Task: estimate the a mean-field microkinetic model on rev-vdW-DF2 (worse than guessing on published processes) result for Rh-on-Rh(111) thermal ALD with cyclopentadienyl(butadiene)rhodium dosed first, O2 second and NH3 third (doses: 10 Pa for 2 s then 100 Pa for 10 s then 100 Pa for 10 s, with 5 s purges) (remark: this model missed its lab check; the precursor already loosens a ligand as it lands; the model has no sink for the precursor's carbon, so any that stays limits growth; no sign that the precursor is stable; the precursor may go on decomposing, so the real window may end far lower; the film may be impure).
Answer: atomic layer deposition window, upper temperature (scanned 50–400 °C) 400 °C

Task: estimate the a mean-field microkinetic model on rev-vdW-DF2 (worse than guessing on published processes) result for thermal ALD Ir on Ir(111) (metal precursor Ir(MeCp)(COD), reactant gas O3) (doses: 10 Pa for 2 s then 100 Pa for 10 s, with 5 s purges, cod: 1,5-cyclooctadiene) (remark: this model missed its lab check; the model has no sink for the precursor's carbon, so any that stays limits growth; no sign that the precursor is stable; saturation is unsure, as dense layers rebuild the surface; rests on which adsorbates are assumed to crowd each other; the precursor may go on decomposing, so the real window may end far lower; the film may be impure; near this end, etching may be this functional's error).
Answer: atomic layer deposition window, upper temperature (scanned 50–400 °C) 375 °C

Q: What does a mean-field microkinetic model on rev-vdW-DF2 (worse than guessing on published processes) give for thermal ALD of Ru on Ru(0001) from Ru(MeCp)2, then O2, then CH3OH (doses: 10 Pa for 2 s then 100 Pa for 10 s then 100 Pa for 10 s, with 5 s purges) (remark: this model missed its lab check; the model has no sink for the precursor's carbon, so any that stays limits growth; no sign that the precursor is stable; rests on which adsorbates are assumed to crowd each other; the precursor may go on decomposing, so the real window may end far lower; the film may be impure)?
A: The atomic layer deposition window, upper temperature (scanned 50–400 °C) is 400 °C.

Task: estimate the a mean-field microkinetic model on RPBE//rev-vdW-DF2 (worse than guessing on published processes) result for the Mo(η3-C3H5)Cp(CO)2/purge/O2/purge sequence for thermal ALD of Mo on Mo(321) (doses: 10 Pa for 2 s then 100 Pa for 10 s, with 5 s purges) (remark: this model missed its lab check; every site acts as a step edge in the model; the precursor already loosens a ligand as it lands; the model has no sink for the precursor's carbon, so any that stays limits growth; no sign that the precursor is stable; temperatures at which the model couldn't be solved count as giving no growth; saturation is unsure, as dense layers rebuild the surface; near this end, the outcome rests on a by-product's vapour pressure, which is very unsure; near this end, etching may be this functional's error).
Answer: atomic layer deposition window, upper temperature (scanned 50–400 °C) 325 °C

Q: What does a mean-field microkinetic model on r2SCAN+rVV10//rev-vdW-DF2 (worse than guessing on published processes) give for thermally driven atomic layer deposition of RhSi on RhSi(011) (MnP prototype, b < a < c, Si termination) with the Rh(CH2CHCH2)(CO)2 half-cycle followed by the SiH2I2 half-cycle (doses: 10 Pa for 2 s then 100 Pa for 10 s, with 5 s purges) (remark: this model missed its lab check; growth from the precursor alone may be false; the model has no sink for the precursor's carbon, so any that stays limits growth; no sign that the precursor is stable)?
A: The atomic layer deposition window, upper temperature (scanned 50–400 °C) is 350 °C.